## orthorhombic KTl2Br3 (space group Immm), (010)-oriented surface, 13.1 Å thick
HSE06 results
E_vac − E_CBM: 2.0 eV